Calculated properties

Q: What does r²SCAN+rVV10 give for the band of the antisymmetric deformation of CH3 bonded to N (mixed with the umbrella of CH3 bonded to N; the lower in wavenumber of 2 such; 4 modes per cell) at the reacting site after the step Ta(NMe2)5 → Ta(NMe2)4* + NMe2* on clean (0001) surface of ruthenium (computational cell 1.0 nm² in area) (remark: such values missed their lab check in r2SCAN+rVV10; the product may have lower forms)?
A: The harmonic vibrational frequency (intensity-weighted average) is 1396 cm-1 and the ω_harm (D in place of H) is 1003 cm-1.

Q: What does r²SCAN on HSE06 geometries give for calcium replacing gallium next to beryllium replacing gallium (CaGa–BeGa) in wurtzite GaN in P6₃mc (charge -1, spin 1/2, about C1 symmetry, nucleus: N with 1 Be at 1.80 Å, 2 Ga at 1.96 to 1.98 Å and 1 Ca at 2.25 Å, with the most spin) (remark: in a test radical the isotropic part was over 25% off the all-electron value)?
A: The isotropic part of the nitrogen-14 hyperfine tensor is 51.9 MHz and the ¹⁴N dipolar HFCC A_dip (A∥ = A_iso + 2A_dip) is 35.2 MHz.

Q: What does r²SCAN+rVV10 give for sphalerite-type AlN with Mg and Ge occupying 25% and 25% of the cation sublattice, respectively (zero pressure, one Al₂₄Mg₁₂Ge₁₂N₄₈ SQS) (remark: not checked against measurements)?
A: The lattice constant a is 4.456 Å.

Q: What does optB88-vdW//rev-vdW-DF2 give for the dissociation of adsorbed H₂O into adsorbed OH and H on CO-precovered Ir(111) (7.8 CO per nm²) (slab area 1.03 × 10⁻¹⁴ cm² per cell) (remark: the same calculation in rev-vdW-DF2 missed its lab check on clean surfaces' barriers; the layer rearranges into a higher form than its reference, and a lower one may exist)?
A: The activation barrier relative to the adsorbed reactant is 0.92 eV, the E_TS − E(separately adsorbed products) is 0.55 eV and the apparent activation energy relative to the gas-phase reactant is 0.60 eV.

Task: estimate the ωB97M-V/SMD//B3LYP-D4 with 12 explicit outer waters and a learned potential's vibrations result for the aqueous conversion of [Pt(C2H7NO)2]²⁺ (square planar, singlet, ligand bound by 2 alcohol OH and 2 amine N, protonated at coordinated alcohol O ×2) to [Pt(C2H7NO)2(H2O)2]²⁺ (square planar, singlet, ligand bound by 2 amine N, protonated at alcohol O ×2) (balanced by liquid water; ligand, in any protonation state: ethanolamine) (remark: not checked against measurements; unsure by about 10 kJ/mol).
Answer: standard Gibbs energy difference (products − reactants) at 25 °C 6.0 kJ mol⁻¹

Task: estimate the DFT (r2SCAN) result for Ga on Si's site next to In on Si's site in diamond cubic Si in Fd-3m (net spin 0 μB at charge 0 and 1 μB at charge -1) (remark: this method missed its lab check).
Answer: transition level ε(0/-1) measured from the VBM 0.41 eV and transition level ε(0/-1) measured down from the CBM 0.37 eV

Q: What does LAK on r²SCAN geometries give for an O atom (bonded to 3 In at 2.05 to 2.09 Å) in amorphous In₂O₃ (a-In₂O₃) (non-defective cell, melt-quench realization 6) (remark: such values missed their lab check; a learned potential made the glass)?
A: The ¹⁷O C_Q is 4.14 MHz.

Q: What does DFT (r2SCAN) give for Cr at the Σ11 symmetric tilt grain boundary of bcc Mo with boundary plane (113) and tilt axis [11̄0] (0.99 nm² per solute atom) (remark: this method missed its lab check)?
A: The E_seg,min (from a bulk Mo substitutional site, negative if bound) is -0.78 eV.

Task: estimate the LAK on r²SCAN geometries result for a Zn atom (bonded to 4 O; 2.81 Å from the defect) at an O vacancy (charge +2; the missing O was bonded to 2 In, 1 Ga and 1 Zn; nearest metals In at 2.0 Å, Ga at 2.1 Å, In at 2.6 Å, Zn at 2.8 Å and Zn at 3.2 Å) in amorphous In-Ga-Zn-O (In:Ga:Zn = 3:1:2) (remark: such values missed their lab check; a learned potential made the glass; includes a lasting rearrangement of the glass).
Answer: QCC C_Q for Zn-67 38.0 MHz

Q: What does DD-PBE0 on r²SCAN geometries give for W_i in amorphous GeS₂ (charge state 0, averaged over the lowest-energy site in each cell) (remark: not checked against measurements; a learned potential made the glass; the guest binds to a flaw of the glass in some cells)?
A: The solution energy with a gas-phase W atom as reference is -8.57 eV.

Task: estimate the transition-state theory with Eckart tunneling on ωB97M-V//ωB97X-D3(BJ) result for the gas-phase ligand exchange MoH2(EtCp)2 + SiH2Cl2 → MoH(EtCp)2Cl + SiH3Cl (remark: not checked against measurements).
Answer: log10 per-collision reaction probability (HPL, 100 °C) -22.9, log10 per-collision reaction probability (HPL, 200 °C) -19.4, log10 per-collision reaction probability (HPL, 300 °C) -17.1 and log10 per-collision reaction probability (HPL, 400 °C) -15.5

Task: estimate the PBEsol ΔSCF on r²SCAN+rVV10 geometries result for a Cl atom (bonded to B; accepting an H bond from N; one of 2 alike) of intact adsorbed BCl3 on amino-functionalized (001) facet of monoclinic-phase HfO₂, carrying 3.8 NH₂ bridges and 3.8 OH bridges per nm² (adsorbed at an areal density of 0.95/nm²) (remark: not checked against measurements; the surface is metastable, as it has a lower form).
Answer: Cl 2p3/2 core-level shift (CLS) from the line of Cl bound to B in gas-phase BCl₃ -3.34 eV

Task: estimate the DD-PBE0 on HSE06 geometries result for zinc replacing gallium next to aluminum replacing gallium (ZnGa–AlGa) in monoclinic Ga₂O₃ (charge +1, spin 1, on the Ga site with 4 O at a mean 1.84 Å and the Ga site with 6 O at a mean 2.00 Å, about C1 symmetry, nucleus: Al with 6 O at 1.87 to 1.99 Å, part of the defect, 1.97 Å from the atom with the most spin).
Answer: e²qQ/h of ²⁷Al 3.09 MHz and site spin magnetisation (Voronoi-cell integration) -0.006 electrons

Q: What does rev-vdW-DF2 give for the band of the symmetric Mo-Cl stretch of Cl bonded to Mo (one mode per cell) at the reacting site after the step O-MoCl4* + N2H4 → O-MoCl3(NHNH2)* + HCl (earlier: MoCl5 binds at O-H and loses Cl as HCl) on α-cristobalite SiO2(101) with 4.9 single silanols per nm² (1.6 nm² cell) (remark: not checked against measurements; the product may have lower forms; less sure, as it couples to atoms that were held)?
A: The absolute IR intensity A per cell (E-field perpendicular to the surface) is 0.1 km/mol.

Task: estimate the harmonic transition-state theory on r²SCAN+rVV10//rev-vdW-DF2 result for the reaction Al(hfac)* → Al* + hfac* on Al/Cu-terminated η2-CuAl(001) (axes b < c < a) (hfac: hexafluoroacetylacetonate) (remark: the same calculation in rev-vdW-DF2 missed its lab check on barriers; the barrier may be too low, as DFT didn't follow the whole path).
Answer: log10 of the rate constant of the forward reaction in s⁻¹ at 200 °C -3.9, log10 of the rate constant of the forward reaction in s⁻¹ at 300 °C -0.9, log10 of the rate constant of the forward reaction in s⁻¹ at 400 °C 1.2 and log10 of the reverse rate constant in s⁻¹ at 300 °C, per site at unit coverages 4.0

Q: What does r²SCAN+rVV10 give for a SnSSe-on-ZrSe₂ heterobilayer at a fractional upper-layer shift of 5/12 of the long unit-cell diagonal from the AbC CaB registry, SnSSe ordered Se-Sn-S bottom to top (heterostructure strained to a common lattice, labels start at the bottom plane, capital letters mark anions, AbC AbC stacking sits at 1/3) (remark: not checked against measurements)?
A: The interlayer sliding energy measured from the AbC AbC registry is 10.58 meV per unit cell, the vertical separation between the closest atomic planes of neighboring layers is 3.180 Å and the change in electrostatic potential from the bottom vacuum to the top vacuum is -276.7 mV.

Task: estimate the RPBE result for O₂ on clean TaC(100) (molecularly adsorbed at 0.78 per nm²) (remark: the same calculation in r2SCAN+rVV10 missed its lab check; at best metastable, as a reacted form is lower in r2SCAN+rVV10).
Answer: energy of adsorption, negative when adsorption is favorable -2.23 eV

Q: What does DD-PBE0 on HSE06 geometries give for Ga on Mg's site next to a vacancy of Mg in MgO in Fm-3m (charge +2, spin 3/2, about C2v symmetry, nucleus: O with 5 Mg at 2.09 to 2.20 Å, 2.97 Å from the atom with the most spin, mean of 2 alike)?
A: The Fermi contact hyperfine coupling a_iso of ¹⁷O is -16.7 MHz, the anisotropic part b of the ¹⁷O hyperfine interaction (A∥ = a_iso + 2b) is -27.1 MHz, the ¹⁷O quadrupolar coupling constant C_Q is -9.92 MHz and the site spin magnetisation (Voronoi-cell integration) is 0.545 electrons.

Task: estimate the DFT (r2SCAN) result for the oxygen vacancy next to gallium replacing aluminum (VO–GaAl) in sapphire (Al₂O₃) (net spin moment: 1 μB for charge +1, 0 μB for charge 0) (remark: one charge is never the lowest (negative U); such values missed their lab check).
Answer: full width at half maximum of the emission band at 0 K for electron capture at charge +1 0.64 eV

Task: estimate the harmonic transition-state theory on rev-vdW-DF2 result for the reaction Hf(cyclo[CCHCHCHCH])Cp(NH)Cl* → Hf(cyclo[CCHCHCHCH])CpCl* + NH* on Hf/N-terminated HfN(100) (remark: this method missed its lab check on barriers).
Answer: log10 of the rate constant of the forward reaction in s⁻¹ at 200 °C -3.8, log10 of the rate constant of the forward reaction in s⁻¹ at 300 °C -0.9, log10 of the rate constant of the forward reaction in s⁻¹ at 400 °C 1.2 and log10 of the reverse rate constant in s⁻¹ at 300 °C, per site at unit coverages 8.3

Q: What does r²SCAN+rVV10 + spin-orbit coupling give for the Al-adatom defect on free-standing monolayer SnS in the puckered phase (remark: such values missed their lab check)?
A: The transition level ε(+2/+1) measured from the VBM is 0.01 eV, the transition level ε(+2/+1) measured down from the CBM is 1.78 eV, the ε(+2/+1) vs. vacuum is -4.96 eV, the transition level ε(+1/-1) measured from the VBM is 1.36 eV, the transition level ε(+1/-1) measured down from the CBM is 0.43 eV and the ε(+1/-1) vs. vacuum is -3.60 eV.

Task: estimate the rev-vdW-DF2//r²SCAN+rVV10 result for the reaction O-SnCl3* + H2O → O-SnCl2(OH)* + HCl (co-reactant's ligand exchange; following O-H* + SnCl4 → O-SnCl3* + HCl; the grafted Sn is bonded to one O and one OH of the surface) on hexagonal wurtzite ZnO(0001) surface hydroxylated with 5.6 bridge-bonded OH per nm² (slab model with a 1.08 nm² lateral cell) (remark: not checked against measurements; the polar slab has an unscreened field).
Answer: reactant adsorption energy (negative if bound) -1.30 eV, ΔE_rxn from the separated reactants to the separated products 0.59 eV, energy of reaction from isolated reactants to isolated products, at the best site identified 0.14 eV, ΔE_rxn from the separated reactants to the adsorbed products, prior to desorption 0.11 eV and E_des of the gaseous product 0.47 eV

Task: estimate the DFT (r2SCAN) result for iron diffusing by the vacancy mechanism in TaSi₂ in P6₂22 (Ta-site species + V_Ta pair, chemical-potential range cut off by elemental precipitation or spontaneous vacancies, stability against other compounds not imposed) (remark: this method missed its lab check; an upper bound; a lower path may be missing; diffusion in real samples may be far faster).
Answer: E_a for diffusion, equilibrium c_v, Ta-rich 8.77 eV and E_a for diffusion, equilibrium c_v, Si-rich 7.39 eV

Task: estimate the r²SCAN on HSE06 geometries result for cobalt replacing zirconium (CoZr) in monoclinic ZrO₂ in P2₁/c (charge -2, spin 3/2, about C1 symmetry, nucleus: Zr with 7 O at 1.97 to 2.34 Å, 3.85 Å from the atom with the most spin) (remark: hardly checked against measurements for such a metal; the isotropic part is numerically unsure by about 3 MHz; the isotropic part lacks core polarization; in a test radical the isotropic part was over 25% off the all-electron value).
Answer: isotropic hyperfine parameter a for zirconium-91 -2.29 MHz

Task: estimate the r²SCAN+rVV10 result for the reaction Sc(dmae)* + F* + Hdmae(g) → Sc(dmae)2* + HF(g) (dmae = 2-dimethylaminoethoxide) at a top Sc atom (originally bonded to 5 F) on ScF3(100) at its fivefold site (1.62 nm² cell) (remark: not checked against measurements; a state may be metastable; includes a rearrangement of the surface).
Answer: energy of reaction for ligand uptake -0.41 eV

Q: What does transition-state theory on rev-vdW-DF2//r²SCAN+rVV10 give for the reaction Al-N-H* + BCl3 → Al-N-BCl2* + HCl (next cycle's ligand exchange; following N-H* + AlMe3 → N-AlMe2* + CH4 and then N-AlMe2* + NH3 → N-AlMe(NH2)* + CH4 and then N-AlMe(NH2)* + NH3 → N-Al(NH2)2* + CH4; the grafted Al is bonded to one N and two NH2 of the surface) on β-Si₃N₄(0001) functionalized with 6.0 NH₂ and 6.0 NH per square nanometer (simulation box cross-sectional area: 1.50 nm2) (remark: r2SCAN+rVV10 missed its lab check on barriers; the products lie above the transition state)?
A: The log10 of the rate constant (s⁻¹) for reaction from the adsorbed state at 100 °C is 3.2, the log10 of the rate constant (s⁻¹) for reaction from the adsorbed state at 200 °C is 5.3, the log10 of the rate constant (s⁻¹) for reaction from the adsorbed state at 300 °C is 6.6 and the log10 of the rate constant (s⁻¹) for reaction from the adsorbed state at 400 °C is 7.5.

Q: What does DFT (r2SCAN) give for Si_Ti–V_Ti defect complex in Ti₅Si₃ in P6₃/mcm (remark: not checked against measurements; a lower path may exist; uses lower magnetic states in which it wasn't relaxed; the path runs obliquely to this direction)?
A: The migration volume ΔV_m along [001] is 1.0 Å³ and the modulus of the saddle-point imaginary phonon frequency for c-axis migration is 4.9 THz.

Task: estimate the harmonic transition-state theory on r²SCAN+rVV10//rev-vdW-DF2 result for the reaction Al(CH3)2Cl* → Al(CH3)Cl* + CH3* on Al/Rh-terminated RhAl(110) precovered with 15.8 Al per nm² (1.01 nm² cell) (remark: the same calculation in rev-vdW-DF2 missed its lab check on clean surfaces' barriers; the surface itself rearranges; may be too fast, as any rise to the separated fragments isn't counted).
Answer: log10 of the rate constant of the forward reaction in s⁻¹ at 200 °C 11.7, log10 of the rate constant of the forward reaction in s⁻¹ at 300 °C 11.9, log10 of the rate constant of the forward reaction in s⁻¹ at 400 °C 12.0 and log10 of the reactive uptake coefficient per gas-surface collision at T = 300 °C 0.0

Q: What does harmonic transition-state theory on rev-vdW-DF2 give for CH₃NH₂* → CH₂NH₂* + H* on the Al-terminated Ni₂Al₃(101̄1) surface (remark: this method missed its lab check on barriers)?
A: The log10 of the rate constant of the forward reaction in s⁻¹ at 200 °C is -0.7, the log10 of the rate constant of the forward reaction in s⁻¹ at 300 °C is 1.5, the log10 of the rate constant of the forward reaction in s⁻¹ at 400 °C is 3.1, the log10 of the reverse rate constant in s⁻¹ at 300 °C, per site at unit coverages is -2.9 and the log10 of the reactive uptake coefficient per gas-surface collision at T = 300 °C is -4.2.

Q: What does optB86b-vdW on r²SCAN geometries give for Ca on Zr's site in ZrN in Fm-3m (rich limits set by the pure elements or spontaneous vacancies, ignoring other compounds) (remark: not checked against measurements)?
A: The dissolution energy of Ca from bulk Ca (Zr-rich) is 0.45 eV and the dissolution energy of Ca from bulk Ca (N-rich) is -2.37 eV.

Q: What does HISS + transition-state theory with r²SCAN prefactors give for V_O defect in amorphous In-Ga oxide, In/Ga = 2/1 (model 6 (180 atoms/cell)) (remark: a learned potential made the glass; not checked against measurements; corrected for the glass's own relaxation)?
A: The log₁₀(D₀ / cm² s⁻¹) for charge state +2, 100–400 °C is -0.5.

Task: estimate the DFT (r2SCAN) result for oxygen diffusing interstitially in NbN in P6̄m2 (highest-lying saddle-point configuration for oxygen migration in the [001] direction, with 3 N and 6 Nb beside the migrating atom).
Answer: O Bader charge -1.24 e and O Bader volume 7.5 Å³